{"formula": "monoclinic HfO2", "case": "Si_{Hf} defect, total magnetic moment 1 μB for q = -1 and 0 μB for q = -2", "xc": "HISS", "remark": "the host also self-traps holes; such values missed their lab check", "Eem^vert (h⁺ capture, initial q = -2) [eV]": 4.44}